DFT results

the reactant complex of the gas-phase reaction MoOCl4 + C6H5OH → MoO(OC6H5)Cl3 + HCl (singlet; second reactant: a molecular model of a phenolic hydroxyl; surface modeled: an oxidised carbon mask, or a resist) was studied in ωB97X-D3(BJ), where its H-Cl distance (bond that the reaction forms) equals 2.78 Å and its H-Cl Mayer bond order (bond that the reaction forms) equals 0.00.

Ir3Y2Ge5 [Ibam] (r2SCAN structure, axes c < a < b) was studied in PBEsol + Boltzmann transport with a constant mean free path (remark: the same calculation in r2SCAN missed its lab check), where its ordinary weak-field Hall coefficient at 295 K (negative if electron-like) (field along a) equals 3.14 ×10⁻¹⁰ m³/C, its ordinary weak-field Hall coefficient at 295 K (negative if electron-like) (field along b) equals -0.202 ×10⁻¹⁰ m³/C, its ordinary weak-field Hall coefficient at 295 K (negative if electron-like) (field along c) equals 8.42 ×10⁻¹⁰ m³/C and its ordinary weak-field Hall coefficient at 295 K (negative if electron-like) (averaged over directions) equals 3.79 ×10⁻¹⁰ m³/C.

the gas-phase ion-pair formation e⁻ + GeHMeCl2 → GeHMeCl⁺ + Cl⁻ + e⁻ was studied in B2GP-PLYP-D3(BJ)//ωB97X-D3(BJ) (remark: not checked against measurements), where its thermochemical threshold energy at 0 K equals 8.03 eV.

The band of the symmetric C-H stretch of CH3 bonded to three Ru (one mode per cell) at the reacting site before the step Me* + H* → CH4 (earlier: CH4 dissociates at a bond to H) on Ru(0001) with no preadsorbed species (1.0 nm² cell) was studied in DFT-PBEsol (remark: not checked against measurements), where its infrared intensity (per cell, field normal to the surface) equals 0.1 km/mol.

substoichiometric polar Pca2_1 Hf0.25Zr0.75O2 with uncompensated oxygen vacancies occupying 6.25% of the O sublattice (stress-free, one quasi-random Zr24Hf8O60 cell, single domain, axis 1 the long one and 3 along the polarization as counted from fluorite) was studied in DFT-HSE06 (remark: not checked against measurements), where its piezoelectric constant e33 equals -1.84 C/m², its piezoelectric constant e31 equals -1.60 C/m², its piezoelectric constant e32 equals -1.63 C/m², its piezoelectric constant e15 equals -0.26 C/m² and its piezoelectric constant e24 equals 0.56 C/m².

solid CH8BN (SMILES [BH3-][NH2+]C) (molecular crystal, space group Pnma, 4 formula units per primitive cell) was studied in rev-vdW-DF2 (remark: this method missed its lab check on differences between like compounds; this functional's sublimation energies depend on the pseudopotentials), where its static sublimation energy (no vibrations) equals 93.2 kJ/mol, its sublimation enthalpy at 298 K equals 87.8 kJ/mol, its energy to separate the crystal into unrelaxed molecules equals 96.2 kJ/mol and its energy change of a free molecule on relaxing from its shape in the crystal equals -3.0 kJ/mol.

The reaction [C4H9S]* + Mo(cht)(CO)3 → [C4H9S]Mo(cht)(CO)2* + CO (Mo(cht)(CO)3 = tricarbonyl(cycloheptatriene)molybdenum) at a full inhibitor layer of butanethiol (bound by BuSH → C4H9S* + ½ H2; 5.9 per nm²) on Mo (110), bare (1.54 nm² cell) was studied in r²SCAN+rVV10 (remark: not checked against measurements; the separated products may be too high), where its reaction energy (from the separated reactants to the separated products) equals 2.26 eV.

Within LAK on r²SCAN geometries, an In atom (bonded to 5 O; 2.66 Å from the defect) at an O vacancy holding two H (charge +2; as one H on metal and a hydroxyl; the missing O was bonded to 3 In; nearest metals In at 2.1 Å, In at 2.2 Å, In at 2.9 Å, Zn at 3.5 Å and In at 3.6 Å) in amorphous In-Zn mixed oxide with a molar In-to-Zn ratio of 1:5 (remark: such values missed their lab check, which had only other elements; a learned potential made the glass) is found to have a quadrupole coupling C_Q of ¹¹⁵In of -277 MHz.

A Ga atom (bonded to 4 O at 1.80 to 1.88 Å) in a-In–Ga–Zn–O with cation ratio In:Ga:Zn = 2:2:1 (defect-free, quenched sample 8) was studied in r²SCAN with semicore states (remark: such values missed their lab check; a learned potential made the glass), where its quadrupole coupling C_Q of ⁷¹Ga equals -18.3 MHz.

electron-impact ion-pair formation from gas-phase TiF4(PH3) giving TiF3(PH3)⁺ and F⁻ was studied in r²SCAN-D4//ωB97X-D3(BJ) (remark: not checked against measurements), where its thermochemical threshold energy at 0 K equals 9.54 eV.

Within ωB97M-V//r²SCAN+rVV10, the reaction O-[C4H12NSi]* + HfCp2Me2 → O-Hf(C5H5)2Me* + [C4H12NSi]Me (HfCp2Me2 = bis(cyclopentadienyl)dimethylhafnium) at a full inhibitor layer of bis(dimethylamino)dimethylsilane (bound by SiMe2(NMe2)2 + H* → SiC4H12N* + C2H7N; 2.1 per nm²) on amorphous SiO2 with 4.1 OH per nm² (1.45 nm² cell) (remark: not checked against measurements; a higher saddle may lie on the way; from a constrained structure, not a true saddle; one patch of a glass that a learned potential made; the slab has a lower form) is found to have a transition-state energy (relative to the separated reactants) of 1.77 eV and an activation barrier (from the adsorbed state) of 2.74 eV.

Within DFT-r2SCAN, Ir on Zr's site in monoclinic ZrO2 [P21/c] (in its lowest form at each charge) (remark: the spin is unsure; not checked against measurements) is found to have a transition level above valence band (+1/0) of 1.23 eV, a pressure coefficient of the transition level's height above the valence band (+1/0) of 0 meV/GPa and a pressure coefficient of the transition level's depth below the conduction band (+1/0) of 1 meV/GPa.

Within r²SCAN+rVV10, BF3 adsorbed on bare rutile TiO2(110) (coverage 0.87 per nm², reacted: split into BF2 (on O) and F (on Ti), 1 B-F bond opened) (remark: not checked against measurements; depends on the slab's thickness; other products may be lower) is found to have a reactive adsorption energy from the gas (negative if exothermic) of -1.54 eV.

Within harmonic transition-state theory on optB88-vdW//rev-vdW-DF2, the reaction AlH2(dmap)* → AlH2* + dmap* on Cu(111) (dmap: 1-dimethylamino-2-propoxide) (remark: the same calculation in rev-vdW-DF2 missed its lab check on barriers; only an estimate, as no saddle converged; further bonds break past the saddle) is found to have a log10 of the forward rate constant in s⁻¹ (200 °C) of -7.8, a log10 of the forward rate constant in s⁻¹ (300 °C) of -4.2, a log10 of the forward rate constant in s⁻¹ (400 °C) of -1.7, a log10 of the backward rate constant in s⁻¹ (300 °C, per site at unit coverages) of 6.7 and a log10 of the reaction probability per collision from the gas (300 °C) of -8.1.

A defect pair of a H interstitial and a substitutional C impurity in Si (net spin 1 μB at charge 0 and 0 μB at charge -1) was studied in DD-r²SCAN (remark: such values missed their lab check), where its relaxation energy (charge 0, from the geometry of charge -1) equals 0.10 eV, its Huang Rhys factor (charge 0, from the geometry of charge -1) equals 4.4, its effective phonon energy (charge 0, along the 0/-1 configuration coordinate) equals 23 meV, its relaxation energy (charge -1, from the geometry of charge 0) equals 0.07 eV, its Huang Rhys factor (charge -1, from the geometry of charge 0) equals 3.4 and its effective phonon energy (charge -1, along the 0/-1 configuration coordinate) equals 20 meV.

Within r²SCAN+rVV10, Si2H6 adsorbed on bare Ge(100), with buckled dimers (p(2×2)) (coverage 0.78 per nm², reacted: split into 2 × SiH3 (on Ge), 1 Si-Si bond opened) (remark: this method missed its lab check; other products may be lower) is found to have a reactive adsorption energy from the gas (negative if exothermic) of -1.98 eV.

Within PBE0-D3(BJ)/SMD//B3LYP-D4, the Si-O hydrolysis step in acidic wet etching of SiO2 (modeled by the Si(OSiH3)(OH)2-OSiH3 cluster) with aqueous H3O⁺ (3 further explicit waters, etchant at 1 mol/L, associative path) (remark: this method missed its lab check; the change with temperature is unreliable; probably too high, as the hydronium must stay beside the bond) is found to have a log10 of the Eyring rate per bond in s⁻¹ (80 °C, 1 mol/L of etchant) of -1.8 and a log10 of the Eyring rate per bond in s⁻¹ (160 °C, 1 mol/L of etchant) of -1.1.

An O atom (of a hydroxyl; neighbours In at 2.19 Å (which has 6 O), In at 2.23 Å (6 O), In at 2.40 Å (5 O); H at 0.980 Å; 0.98 Å from the defect) at interstitial H (charge +1; as a hydroxyl; nearest metals In at 2.6 Å, In at 2.6 Å, In at 2.9 Å, In at 3.2 Å and Ga at 3.4 Å) in amorphous In-Ga oxide (In:Ga = 2:1) was studied in HSE06 ΔSCF on r²SCAN geometries (remark: a learned potential made the glass; without the cell's charged background, about 0.2 eV higher per unit of positive charge), where its core-level O 1s binding-energy shift (relative to its element's mean in the defect-free film) equals 1.69 eV.

Within r²SCAN+rVV10, wurtzite Al0.67Sc0.33N with Be on 18.8% of the cation sites and compensating vacancies on 6.25% of the N sites (stress-free, one quasi-random Al23Sc16Be9N45 cell) (remark: this method missed its lab check) is found to have an electromechanical coupling kt² of 23.5 %.

w-ZnO ((0001) film at +1% biaxial strain, lowest unconstrained path found for polarization reversal in 48 formula units) was studied in r²SCAN+rVV10, where its volume per cation site (at the transition state) equals 23.89 Å³, its c/a ratio (at the transition state) equals 1.596 and its theoretical band gap (at the transition state) equals 1.23 eV.

CCCCC* dissociation to CCC* + C2* over the Ru/Si-terminated CsCl-type RuSi(110) slab was studied in r²SCAN+rVV10//rev-vdW-DF2 (remark: not checked against measurements), where its reaction energy (each species adsorbed separately) equals 0.29 eV.

Within DFT-r2SCAN, polar orthorhombic (Pca2_1) ZrO2, Al on 6.25% of cation sites, Y on 6.25% of cation sites, compensating O vacancies on 3.12% of O sites (stress-free, one quasi-random Zr28Al2Y2O62 cell, single domain, axis 1 the long one and 3 along the polarization as counted from fluorite) (remark: not checked against measurements; a more distorted form of the stress-free polar phase is lower) is found to have an elastic constant C44 of 72 GPa, an elastic constant C55 of 48 GPa and an elastic constant C66 of 93 GPa.

O trapped at a vacancy of Si in RhSi [Pnma] (O next to 2 Si and 1 Rh) was studied in DFT-r2SCAN, where its Bader charge of O equals -1.44 e and its Bader volume of O equals 11.2 Å³.

Within DFT-HSE06, a Mg interstitial in Si2CN4 [Aea2] (remark: this charge state isn't settled) is found to have a distance from the Mg atom to its nearest neighbour, N (charge -1) of 2.08 Å, a distance from the Mg atom to its nearest neighbour, N (charge -2) of 2.05 Å and a distance from the Mg atom to its nearest neighbour, N (charge -4) of 2.23 Å.